Computed values

K2CuSb [Cmcm], compare: mixture; BEEF-vdW against the same mixture; ΔE vs. competing-phase mixture (BEEF-vdW) -29 meV per atom